B2GP-PLYP-D3(BJ)//ωB97X-D3(BJ) predicts that gaseous V(vinyl)4⁻ (triplet, anion of: tetravinylvanadium) (remark: the singlet is spin-contaminated, so the true gap is probably about twice this) has an E<sub>el</sub>(S = 0) − E<sub>el</sub>(S = 1) of 0.56 eV.
r2SCAN-D4//ωB97X-D3(BJ) gives gaseous PdCp2 (name: bis(cyclopentadienyl)palladium) (remark: a ground state's spin is unsure) an E<sub>el</sub>(S = 0) − E<sub>el</sub>(S = 1) of 0.10 eV.